First-principles data

Ga2AsSb in Cm (-1.5% uniaxial strain along [100]) was studied in DFT-LDA, where its energy relative to the unstrained cell equals 2.005 meV/atom and its uniaxial stress, positive in tension equals -1.736 GPa.
Ru2 Sc1 Zr1 in I4/mmm was studied in DFT (PBEsol), where its volume equals 16.3 Å³/atom.
ordered Ga$_{0.5}$Al$_{0.5}$N in R3m ((0001) plane strained biaxially by +1.2%) was studied in DFT (PBEsol), where its energy relative to the unstrained cell equals 4.116 meV/atom and its mean in-plane stress, positive in tension equals 5.342 GPa.
Within DFT (PBEsol), cubic antiperovskite Sr$_{3}$SnO is found to have a highest zone-centre vibration of the computed cell of 326.1 cm⁻¹.
Within r2SCAN meta-GGA, Ba3 Ni1 O4 in R$\bar{3}$c (uniaxial strain ∥ [11$\bar{2}$0]: -2.4%) is found to have a lattice constant a of 7.832 Å, a lattice constant c of 16.81 Å, a density of 6.069 g/cm³, a mean distance to the nearest neighbour of 2.243 Å, a shortest distance from Ni to its first shell of neighbours of 1.803 Å and a longest distance from Ni to its first shell of neighbours of 1.816 Å.
Within r2SCAN meta-GGA, Cd2 Mg1 S3 in P$\bar{3}$m1 ((0001) plane strained biaxially by +1.5%) is found to have a lowest optical phonon at the zone centre (negative if imaginary) of 76.04 cm⁻¹, a mean electronic relative permittivity of 6.674 and a long-wavelength refractive index (mean over directions) of 2.583.
Within r2SCAN meta-GGA, Nb2 O6 Pb1 in C2/m is found to have a lattice constant a of 10.01 Å, a lattice constant b of 3.859 Å, a lattice constant c of 7.573 Å, a density of 6.071 g/cm³, a mean distance to the nearest neighbour of 1.942 Å and a β of the conventional cell of 113.8 °. Experiment gives Nb2 O6 Pb1 (changbaiite, R3m) a density of 6.48 g/cm³.
Mo3 Ni1 Ta2 in R$\bar{3}$m was studied in MACE-MPA-0 (machine-learned potential) (remark: without LO-TO splitting), where its highest zone-center phonon frequency equals 252 cm-1.